Computed values

SnBrF (space group Pnma) by GW (G0W0 from r²SCAN) -> computed band-gap energy 4.35 eV
BiPoCl (space group P3m1) by hybrid DFT (HSE06) -> computed band-gap energy 1.34 eV
Cd₃ZnTe₂Se₂ (space group C2) by DFT (r2SCAN) -> computed band-gap energy 1.15 eV
BaPd (space group Pnma) by DFT (r2SCAN) -> computed band-gap energy 0.00 eV